Boltzmann equation in r²SCAN gives CuHg2BSe4 in I-4, no. 82 (remark: without scattering by electrons) a maximum-to-minimum directional phonon thermal conductivity ratio at 300 K from the r²SCAN functional of 1.16, a lowest directional κL at 300 K (r2SCAN) of 0.59 W/m·K and a r2SCAN BTE lattice thermal conductivity at 300 K, averaged over x, y and z of 0.65 W/m·K.